Computed values

Crystal  Symmetry  Functional  Energy offset between the first and second valence bands [eV]
FrY3F10  #225  r2SCAN  0.00
Fr2PbCl4  #139  r²SCAN+rVV10  1.63